DFT results

Within r²SCAN+U+rVV10, I₅Mn₄N in P31m, No. 157 is found to have a density of 4.73 g/cm³ and an energy above competing phases of 77 meV/atom. Within r²SCAN+U, Ca2VTcO6 in P21/c is found to have a density of 4.82 g/cm³. Mg₃RuTb₂ in P4/mmm, No. 123 was studied in DFT-r2SCAN, where its density equals 5.75 g/cm³, its energy above competing phases equals -3 meV/atom and its states at Fermi level equals 0.42 per eV per atom. Within r²SCAN+U, FeMgO₂ in I4₁/a, No. 88 is found to have a density of 4.76 g/cm³ and an energy above competing phases of 16 meV/atom. Within DFT-PBE, NaCaBi in P4/nmm is found to have a density of 4.09 g/cm³ and a cohesive energy of 2.43 eV/atom. Within r²SCAN+U, Cs₂FeNiO₄ in P222₁, No. 17 is found to have a density of 5.10 g/cm³ and an energy above competing phases of 35 meV/atom. In the lab, B2O6U (C2/c) shows a density of 5.1 g/cm³ (calculated from X-ray cell, X-ray diffraction). B₂O₆U in C2/c, No. 15 was studied in r²SCAN+rVV10, where its density equals 5.27 g/cm³, its energy above competing phases equals -12 meV/atom and its cohesive energy equals 6.85 eV/atom. CeCuGa in P6̄2m, No. 189 was studied in DFT-PBE, where its density equals 7.70 g/cm³, its energy above competing phases equals 41 meV/atom, its cohesive energy equals 3.88 eV/atom and its states at Fermi level equals 2.16 per eV per atom. Within r²SCAN+U, Bi2CoHfO6 in R3 is found to have a density of 9.16 g/cm³ and an energy above competing phases of 53 meV/atom. Within DFT-PBEsol, NSr in C2/m, No. 12 is found to have a density of 4.08 g/cm³ and a states at Fermi level of 0.42 per eV per atom. Cd₂Te₃Tl₂ in P6₃/mmc, No. 194 was studied in DFT-r2SCAN, where its density equals 6.50 g/cm³, its energy above competing phases equals 69 meV/atom, its cohesive energy equals 2.28 eV/atom and its states at Fermi level equals 0.05 per eV per atom. CaCsScTe₃ in Cmcm, No. 63 was studied in DFT-PBE, where its density equals 4.16 g/cm³ and its cohesive energy equals 3.55 eV/atom.